We ran DFT-PBEsol on a neutral Fe monovacancy (V_Fe) in cubic ferrous molybdate in F-43m, No. 216 (24-atom cell) and found that its density of states within about 0.4 eV of the Fermi level is 0.213 states/eV per atom, its spin polarisation near the Fermi level is -100 %, its net spin moment of the cell is 14 μB and its largest spin moment on one atom is 3.508 μB.
When a (010)-oriented surface of orthorhombic HfZrGe2 in Pmc2_1, No. 26 (10.7 Å film) is calculated with DFT-PBEsol, the density of states within about 0.2 eV of the Fermi level is 0.759 states/eV per atom.
We ran DFT-r2SCAN on monoclinic FeAg4Pd2Cu2 in Cm, No. 8 and found that its density of states within about 0.4 eV of the Fermi level is 0.454 states/eV per atom, its spin polarisation near the Fermi level is -43.51 % and its largest spin moment on one atom is 3.284 μB.
When a (010)-oriented surface of orthorhombic ZrPdGe in Pnma, No. 62 (7.9 Å film) is calculated with DFT-r2SCAN, the surface energy is 2.2 J/m².
When rhombohedral Y2Ga2Se in R-3m, No. 166 is calculated with DFT-PBEsol, the formation energy is -1.2 eV per atom.
We ran r2SCAN+rVV10 on a neutral Se-on-Pt antisite (Se_Pt) in 1T-platinum(IV) selenide in P-3m1, No. 164 (27-atom cell) (remark: doubtful) and found that its density of states within about 0.4 eV of the Fermi level is 0.241 states/eV per atom.
We ran DFT-HSE06 on CsRb2Ag3Bi2 in R-3m and found that its calculated widest gap near the Fermi level is 1.559 eV and its calculated gap between filled and empty levels is 1.559 eV.
We ran DFT-r2SCAN on a (100)-oriented surface of tetragonal PtPd4Ni4 in I4/mmm, No. 139 (8.0 Å film) and found that its calculated band gap is 0.0 eV.
We ran SevenNet-l3i5+D3(BJ) (machine-learned potential) on trigonal ZrP2O6F2 in P-3m1, No. 164 and found that its volume is 14 Å³ per atom.
When tetragonal LaRuRhAs2 in I-4m2, No. 119 is calculated with r2SCAN-L, the density of states within about 0.4 eV of the Fermi level is 0.586 states/eV per atom.
When a Cd-for-Ag substitution (Cd_Ag) in monoclinic CsAgTeS3 in P2_1/c, No. 14 (1 in 4) is calculated with DFT (LDA) (remark: doubtful: it includes the strain energy of another functional's geometry), the substitution energy is -0.3 eV.
When a (100)-oriented surface of tetragonal Ga4NPAs2 in I-42m, No. 121 (5.3 Å film) is calculated with DFT-r2SCAN, the electron affinity is 4.5 eV.
When a (001)-oriented surface of monoclinic Mg4CuGa in C2/c, No. 15 (7.2 Å film) is calculated with DFT-r2SCAN, the density of states within about 0.2 eV of the Fermi level is 0.395 states/eV per atom.
When a neutral Pd monovacancy (V_Pd) (13-fold site) in tetragonal MgPd5Zn2 in I4/mmm, No. 139 (32-atom cell, from the pure elements) is calculated with DFT-r2SCAN, the formation energy is 1.5 eV.
When hexagonal HfAu2Al in P6_3/mmc, No. 194 is calculated with MACE-MPA-0 (machine-learned potential), the lowest optical phonon at the zone centre (negative if imaginary) is 44.70 cm⁻¹.
When monoclinic Al2In4N4SbP in Cm, No. 8 is calculated with DFT-r2SCAN, the mean distance from P to its 4 nearest neighbours is 2.468 Å and the mean distance from Sb to its 4 nearest neighbours is 2.637 Å.
We ran DFT-r2SCAN on a (100)-oriented surface of tetragonal Cs2MoOCl5 in I4mm, No. 107 (14.3 Å film) and found that its largest spin moment on one atom is 0.481 μB.
When a Bi-for-S substitution (Bi_S) (site 2 of 2) in monoclinic dilanthanum trisulfide in C2/m, No. 12 (16.7% Bi) is calculated with DD-r2SCANH, the calculated widest gap near the Fermi level is 1.380 eV, the calculated gap between filled and empty levels is 1.380 eV, the net spin moment of the cell is 1 μB and the largest spin moment on one atom is 0.574 μB. Experiment gives undoped La2S3 (phase not stated) a band gap of 2.7 eV.
When a Hg-for-Ag substitution (Hg_Ag) in orthorhombic YbAgSe2 in P2_12_12_1, No. 19 (1 in 8) is calculated with DFT-r2SCAN (remark: doubtful: two programs disagree under PBEsol), the substitution energy is -0.3 eV.
We ran DFT-r2SCAN on tetragonal AgCu2Al in P4mm, No. 99 and found that its lattice constant a is 3.019 Å and its lattice constant c is 5.991 Å.
We ran EAM (force field) on rhombohedral CoPt3Cu3 in R3m, No. 160 (remark: without LO-TO splitting) and found that its highest zone-center phonon is 275 cm⁻¹.
We ran DFT-r2SCAN on monoclinic GaSc2Al2N5 in C2/m, No. 12 and found that its density is 4.798 g/cm³, its mean distance to the nearest neighbour is 2.083 Å, its lattice constant a is 5.291 Å, its lattice constant b is 15.02 Å, its lattice constant c is 5.290 Å and its β of the conventional cell is 110.9 °.
We ran DFT-PBEsol on a (100)-oriented surface of tetragonal TaMo in P4/nmm, No. 129 (4.8 Å film) (remark: doubtful) and found that its density of states within about 0.2 eV of the Fermi level is 1.198 states/eV per atom.
We ran DFT-r2SCAN on a Cd-for-Ga substitution (Cd_Ga) (site 5 of 7) in monoclinic Ga7AlSb8 in Cm, No. 8 (1 in 21) and found that its calculated gap between filled and empty levels is 0.000 eV and its calculated widest gap near the Fermi level is 0.206 eV.
When rhombohedral In4NP3 in R3m, No. 160 is calculated with r2SCAN+SOC, the calculated gap between filled and empty levels is 0.000 eV.
When a two-dimensional crystal of orthorhombic WMoS4 in Cmm2, No. 35 (4 layers) is calculated with r2SCAN+rVV10, the cleavage energy is 0.4 J/m².
When a (100)-oriented surface of tetragonal BaAg2Al2 in P4/nmm, No. 129 (6.9 Å film) is calculated with r2SCAN+SOC (remark: doubtful: it includes the strain energy of another functional's geometry), the surface energy is 0.8 J/m².
When the (10-10) surface of W2Fe3P in P63/mmc (4.1 Å film) is calculated with SevenNet-0 (machine-learned potential), the surface energy is 2.9 J/m².
When a Pd-for-Ni substitution (Pd_Ni) in rhombohedral Pt3NiCuAl3 in R3, No. 146 (1 in 4) is calculated with DFT-PBEsol, the substitution energy is -0.7 eV.
When an Ag-for-Pd substitution (Ag_Pd) (site 2 of 3) in tetragonal La2ScPd4Sb3 in P-4m2, No. 115 (12.5% Ag) is calculated with DFT-r2SCAN, the density of states within about 0.4 eV of the Fermi level is 0.453 states/eV per atom.
When hexagonal TiNbGaC in P-6m2, No. 187 is calculated with DFT-HSE06, the density of states within about 0.4 eV of the Fermi level is 0.238 states/eV per atom.
We ran DFT-PBEsol on a neutral Zn monovacancy (V_Zn) (site 2 of 3) in monoclinic HgZn3Te4 in Pm, No. 6 (32-atom cell) and found that its calculated widest gap near the Fermi level is 0.671 eV and its calculated gap between filled and empty levels is 0.000 eV.